First-principles data

We ran DFT (PBEsol) on In3GaAlP5 [Cm] (at 2 GPa) and found that its volume is 22.6 Å³ per atom.
When cubic PdCoV6 [Pm-3] is calculated with DFT (PBEsol) (remark: doubtful), the resistivity at 300 K is 116.6 μΩ cm.
When orthorhombic CrWB2 [Amm2] is calculated with TPSS, the density of states within about 0.2 eV of the Fermi level is 0.550 states/eV per atom and the mean Fermi velocity is 4.260 10⁵ m/s.
We ran HSE06@PBE on trigonal HgCdMgTe3 [P3m1] and found that its calculated band gap is 1.08 eV.
Experimentally, GeTe (R3m) has an optical gap of 0.8 eV (crystalline, approximate absorption edge, probably Burstein-shifted above the true gap). When cubic GeTe [Fm-3m] is calculated with LAK, the calculated band gap is 0.21 eV.
When trigonal NbNiTe [P3m1] (fixed NiSbTe cell) is calculated with hybrid DFT (HSE06), the density of states within about 0.2 eV of the Fermi level is 0.328 states/eV per atom, the spin polarisation near the Fermi level is 87.00 % and the largest spin moment on one atom is 0.738 μB.
We ran WC on Nb2Ga [P-62m] (on the lattice of Nb2Si) and found that its density of states within about 0.2 eV of the Fermi level is 0.647 states/eV per atom.
When monoclinic Zn2Cd2Se3Te [C2] is calculated with hybrid DFT (HSE06), the volume is 27.3 Å³ per atom.
We ran hybrid DFT (HSE06) on AgRhSe2 [R3m] (on the lattice of KRhSe2) and found that its calculated band gap is 0.61 eV.
When Sc5Nb2O12 [C2/m] (-1.5% biaxial strain in the (100) plane) is calculated with hybrid DFT (HSE06), the calculated band gap is 0.00 eV.
When InAlSTe [Pm] (+1% biaxial strain in the (001) plane, other dimensions held) is calculated with r2SCAN0, the calculated smallest direct gap is 2.775 eV.
We ran DFT (PBEsol) on rhombohedral MgCaS2O8 [R-3] (remark: doubtful) and found that its hole mass (harmonic mean over directions) is 3.221 m_e.
When hexagonal ZnTa4C2P [P-6m2] is calculated with DFT (PBEsol), the volume is 13.7 Å³ per atom.
When Fe8Co2GaSn [I4/mmm] is calculated with DFT (PBEsol), the volume is 11.7 Å³ per atom.
When orthorhombic ZnBaO2 [Cmcm] (pressure: 10 GPa) is calculated with hybrid DFT (HSE06), the calculated band gap is 4.18 eV.
We ran DFT (r2SCAN) on tetragonal Ga4GeP2Se [I-42m] and found that its energy of formation is -0.43 eV per atom.
We ran BEEF-vdW on rhombohedral In2Zn2CdO6 [R3m] (remark: doubtful: it includes the strain energy of another functional's geometry) and found that its energy of formation is -1.39 eV per atom.
We ran optB88-vdW on rhombohedral Cu5Pt3 [R-3m] and found that its volume is 13.6 Å³ per atom.
We ran SevenNet-l3i5 (machine-learned potential) on monoclinic AuAgNi8 [P2/m] and found that its volume is 12.5 Å³ per atom.
When Pd4Au [Immm] (+1.5% biaxial strain in the (010) plane) is calculated with DFT (PBEsol), the density of states within about 0.2 eV of the Fermi level is 1.788 states/eV per atom, the energy relative to the unstrained cell is 2.124 meV/atom and the mean in-plane stress, positive in tension is 1.369 GPa.
When Tl2NaIrF6 [Fm-3m] is calculated with DFT (r2SCAN), the energy of formation is -2.09 eV per atom.
We ran HISS on tetragonal Al2Ga2In3As7 [I-4m2] and found that its calculated smallest direct gap is 1.570 eV, its hole mass (harmonic mean over directions) is 0.191 m_e, its shear modulus (Hill average) is 41.75 GPa, its Young's modulus (Hill average) is 105.2 GPa, its elastic constant C11 is 136.3 GPa and its elastic constant C12 is 28.26 GPa.
When tetragonal NiRu2Y3 [P4/mmm] (under biaxial strain of -1% in the (110) plane) is calculated with DFT (LDA), the energy relative to the unstrained cell is 2.326 meV/atom and the mean in-plane stress, positive in tension is -2.037 GPa.
We ran rVV10 on TiAs2O6F2 [P-3] (on the lattice of TiP2O6F2) and found that its lowest optical phonon at the zone centre (negative if imaginary) is 87.95 cm⁻¹.
When cubic CoCaNaH6 [F-43m] is calculated with DFT (PBEsol), the shear modulus (Hill average) is 33.26 GPa, the Young's modulus (Hill average) is 80.80 GPa, the elastic constant C11 is 91.77 GPa, the elastic constant C12 is 24.89 GPa and the elastic constant C44 is 33.14 GPa.
When tetragonal Zn2PdY3 [P4/mmm] is calculated with DFT (PBEsol), the energy of formation is -0.54 eV per atom.
We ran DFT (LDA) on cubic ordered Cd0.75Hg0.25O [Pm-3m] (remark: without LO-TO splitting) and found that its top optical phonon is 400 cm⁻¹.
When tetragonal Ag5CaSi [P4/mmm] is calculated with SCAN (remark: doubtful: it includes the strain energy of another functional's geometry), the energy of formation is 0.03 eV per atom.
We ran N12 on Ta2WB6 [R-3m] and found that its energy of formation is -0.64 eV per atom.
We ran hybrid DFT (HSE06) on monoclinic B4As3P [Cm] and found that its calculated band gap is 1.76 eV.
We ran RPA@r2SCAN on cubic Ni2Nb [Fd-3m] and found that its energy of formation is -0.14 eV per atom.
When tetragonal ZnAgNi2 [P4/mmm] (pressure: 6 GPa) is calculated with HISS (remark: without LO-TO splitting), the top optical phonon is 258 cm⁻¹.